First-principles data

| Formula | Space group | Case | Theory | Remark | Formation enthalpy [eV] |
|---|---|---|---|---|---|
| ScIn3Al2N6 | P3m1 | neutral N vacancy (site 6 of 6), 36-atom cell, from the pure elements | DFT (PBEsol) | - | 1.5 |
| TiNbMoSi6 | P2 | neutral Nb-on-Ti antisite, 36-atom cell, from the pure elements | DFT (PBEsol) | - | 0.2 |
| boron phosphide | P6̄m2 | neutral phosphorus vacancy (site 1 of 2), 36-atom supercell, P-rich conditions | rev-vdW-DF2 | - | 6.6 |
| Be | P63/mmc | neutral N interstitial, 36-atom cell, from the pure elements | PET-MAD-S 1.6 (machine-learned potential) | - | 1.3 |
| ordered InGa₀.₅Al₀.₅O₃ | R3 | neutral indium on the aluminum site, 40-atom simulation cell, with respect to the elemental phases | PET-OMAD-S (machine-learned potential) | - | 4.2 |
| Mo4SSe3Te4 | Pm | neutral Se vacancy (site 3 of 3), 24-atom cell, from the pure elements | r²SCAN+rVV10 | - | 3.4 |
| ordered Ga₀.₅Al₀.₅P₀.₇₅Sb₀.₂₅ | R3m | neutral aluminum interstitial, 32-atom simulation cell, with respect to the elemental phases | DFT-LDA | doubtful | 1.7 |
| ordered Ga₀.₂₅Al₀.₇₅N | P3m1 | neutral aluminum interstitial, 32-atom simulation cell, with respect to the elemental phases | DFT (PBE) | doubtful: it includes the strain energy of another functional's geometry | 7.8 |
| ordered Ta₀.₅Nb₀.₅C | R3̄m | neutral interstitial hydrogen atom, 28-atom simulation cell, with respect to the elemental phases | DFT (PBEsol) | - | 1.6 |
| ordered GaP₀.₇₅As₀.₂₅ | Amm2 | neutral phosphorus interstitial, 32-atom simulation cell, with respect to the elemental phases | DFT (PBEsol) | doubtful: it includes the strain energy of another functional's geometry | 3.2 |
| thallium arsenic selenide | R3m | neutral arsenic on the selenium site, 28-atom simulation cell, with respect to the elemental phases | r2SCAN meta-GGA | - | 1.7 |
| ScGaAl₂O₆ | R3 | neutral aluminum vacancy (site 1 of 2), 40-atom simulation cell, with respect to the elemental phases | SevenNet-0 (machine-learned potential) | - | 12.0 |
| Pt₃ZnO₆ | Cmmm | neutral interstitial hydrogen atom, 30-atom simulation cell, with respect to the elemental phases | r2SCAN meta-GGA | - | 0.5 |
| GaAlN2 | P3m1 | neutral N vacancy (next to 1 Al and 3 Ga), under +0.5% of biaxial strain in the (0001) plane, 36-atom cell, from the pure elements | SevenNet-l3i5 (machine-learned potential) | - | 4.6 |
| ordered In₀.₇₅Ga₀.₂₅Se₀.₇₅S₀.₂₅ | P3m1 | neutral gallium vacancy, 32-atom simulation cell, with respect to the elemental phases | r²SCAN+D3(BJ) | - | 2.6 |
| Sc3Zn2InO8 | Cm | neutral Sc vacancy (site 1 of 3), 28-atom cell, from the pure elements | SevenNet-0+D3(BJ) (machine-learned potential) | - | 12.5 |